Calculated properties

Formula, Space group, System, Functional, Remark, Result
HfZrCN, R3m, -, RPBE, -, calculated VBM–CBM gap 0.0 eV
monoclinic AlIn2P3(010) surface, Cc, t_film = 3.5 Å, PBEsol, -, electron affinity (EA) 3.4 eV
cubic NiBe4Si, F-43m, "neutral nickel vacancy defect, pure-element reservoirs, 24-atom supercell", PW91, doubtful: it includes the strain energy of another functional's geometry, formation enthalpy 2.8 eV
BiScSb2Se2Te4, -, sheet, GLLB-SC, -, hole effective mass mh* harmonically averaged over directions 0.820 m₀
orthorhombic ordered Hf0.5Ti0.5Ge(010) surface, Amm2, t_film = 3.8 Å, PBE, -, density of states within about 0.2 eV of the Fermi energy 1.204 states/eV per atom
D022 Ni3V(100) surface, -, t_film = 5.2 Å, r2SCAN, -, calculated VBM–CBM gap 0.0 eV
trigonal Hg2Cd4S3Se3, P3m1, "neutral selenium on the sulfur site (next to 1 Cd and 3 Hg), pure-element reservoirs, 36-atom supercell", PBE, -, formation enthalpy -0.1 eV
alpha-Rh2O3(0001) surface, -, t_film = 7.0 Å, PBE, -, average nearest-neighbor distance ⟨dNN⟩ 1.983 Å; film thickness (nucleus to nucleus) 5.717 Å; smallest interatomic separation 1.927 Å
tetragonal RuTiSr2O6, P4/mmm, -, r2SCAN+rVV10, doubtful: it includes the strain energy of another functional's geometry, E_f -2.9 eV atom⁻¹
monoclinic InCuF4, C2/m, "tin substituting for indium, 1 out of 5", MACE-MPA-0 (machine-learned potential), -, ΔE_sub 0.1 eV
tetragonal Mo2WNb2(101) surface, I4/mmm, t_film = 6.3 Å, PBE, -, density of states within about 0.2 eV of the Fermi energy 1.083 states/eV per atom
trigonal Zr2HfN3, P-3m1, -, PBE, -, density of states within about 0.2 eV of the Fermi energy 0.314 states/eV per atom